First-principles data

Compound & Functional & Remark & Result \\
\hline
TaN(100) [Fm-3m]/W(100) [Im-3m] junction & r2SCAN+rVV10 & - & work of separation 6.82 J/m²; shortest distance across 2.12 Å; contact potential -1.07 eV \\
AgGaS$_2$(101) [I-42d]/Ge$_3$N$_4$(10-10) [P31c] junction & r2SCAN+rVV10 & - & work of separation 1.42 J/m²; shortest distance across 1.85 Å; interface dipole 0.261 eV \\
P-3m1 PtSe2(0001) on Im-3m Ta(100), fit 2 & r2SCAN+rVV10 & - & work of separation 2.93 J/m²; shortest distance across 2.56 Å; contact potential 1.04 eV \\
Cu$_2$GeTe$_3$(010) [Imm2]/GeO$_2$(100) [P4$_2$/mnm] junction & r2SCAN+rVV10 & this method failed a lab check: work of separation & work of separation 0.409 J/m² \\
Fm-3m CoSi2(110) on I4/mmm Ba2SnO4(001) & r2SCAN+rVV10 & this method failed a lab check: work of separation & work of separation 0.598 J/m² \\
AlSb(110) [F-43m]/CuInS$_2$(110) [I-42d] junction & r2SCAN+rVV10 & - & work of separation 0.745 J/m²; shortest distance across 2.29 Å; interface dipole -0.411 eV \\
Fm-3m Cu(100) on I4/mmm Ca4As2O(101), fit 3 & r2SCAN+rVV10 & this method failed a lab check: work of separation & work of separation 1.51 J/m² \\
TiAlN$_2$(001) [P4/mmm] [rock salt (100)]/TaN(100) [Fm-3m] junction & r2SCAN+rVV10 & - & work of separation 1.94 J/m²; shortest distance across 2.15 Å; contact potential -1.46 eV \\